A substitutional zinc impurity at the carbon site in 4H-CSi (4H polytype, neutral defect on the hexagonal C site with 2 unpaired electrons) was studied in DFT-PBEsol (remark: its small supercell probably lowers the symmetry; from a small supercell, whose images affect the defect strongly), where its nearest-neighbor Zn–Si distance equals 2.13 Å and its Zn–Si distance (2nd to 4th nearest Si atoms) equals 2.17 Å.